Computed values

| compound | case | method | remark | result |
|---|---|---|---|---|
| amorphous SiO2 with 4.1 OH/nm² | reaction [C5H9O2]* + MoCl5 → Cl* + [C5H9O2]MoCl4 at a full inhibitor layer of pivalic acid (bound by tBuCOOH + OH* → C5H9O2* + H2O; 2.8 per nm²), less one molecule per cell,, surface cell area 1.45 nm² | r²SCAN+rVV10 | not checked against measurements; a higher saddle may lie on the way; an unconfirmed saddle; one patch of a glass that a learned potential made; the slab has a lower form | transition-state energy (relative to the separated reactants) 1.29 eV; activation barrier (from the adsorbed state) 2.33 eV |
| amorphous Al2O3 with 7.2 OH/nm² | reaction [C2H3O2]* + Mo(cht)(CO)3 → [C2H3O2]Mo(cht)(CO)2* + CO (Mo(cht)(CO)3 = tricarbonyl(cycloheptatriene)molybdenum) at a full inhibitor layer of acetic acid (bound by AcOH + OH* → C2H3O2* + H2O; 5.4 per nm²), less one molecule per cell,, surface cell area 1.11 nm² | r²SCAN+rVV10 | not checked against measurements; from a constrained structure, not a true saddle; one patch of a glass that a learned potential made; the reference layer relaxed to a lower form; the slab has a lower form | transition-state energy (relative to the separated reactants) 0.89 eV; activation barrier (from the adsorbed state) 1.76 eV |
| bare Ru(0001) surface | reaction Ru(dmbd)(CO)3 → Ru(dmbd)(CO)2* + CO* (Ru(dmbd)(CO)3 = tricarbonyl(2,3-dimethylbutadiene)ruthenium) at a full inhibitor layer of aniline (bound by aniline → C6H6N* + ½ H2; 1.9 per nm²), surface cell area 1.57 nm² | rev-vdW-DF2//r²SCAN+rVV10 | not checked against measurements; the top may be a constrained point on the way into the layer | transition-state energy (relative to the separated reactants) -0.26 eV |
| bare W(110) surface | reaction AlEt3 → AlEt2* + Et* (AlEt3 = triethylaluminium) at a full inhibitor layer of (dimethylamino)trimethylsilane (bound by SiMe3(NMe2) → SiC5H14N* + ½ H2; 2.0 per nm²), less one molecule per cell,, surface cell area 1.48 nm² | rev-vdW-DF2//r²SCAN+rVV10 | not checked against measurements | transition-state energy (relative to the separated reactants) -2.01 eV; activation barrier (from the adsorbed state) 0.24 eV; shift of the transition-state energy by the inhibitor (inhibited less uninhibited surface, each at its best site) 0.25 eV; reaction energy (from the separated reactants to the adsorbed products) -2.18 eV |